First-principles data

[transition-state theory on r²SCAN+rVV10] amorphous phase of CaMgSi2O6, reaction Si-O + NH3 → Si-NH2 + H-O of one molecule with one Si-O bond, at one 1.62 Å bond picked for a low transition state, with the attacked Si bonded to 4 O, and the leaving O to 1 Si, 2 Mg and 1 Ca at angles of 77°, 96° and 147° to the bond (remark: not checked against measurements; a learned potential made the glass; other bonds change too; the search is unsure in glasses with a metal; the highest of 3 saddles; rough, as the saddle's unstable mode wasn't resolved; the attacked bond doesn't fully break; no tunnelling or back reaction): log10(r/s⁻¹) for the per-bond rate r at 400 °C and an equilibrium gas pressure of 1 bar = -3.8, log10(r/s⁻¹) for the per-bond rate r at 900 °C and an equilibrium gas pressure of 1 bar = -0.1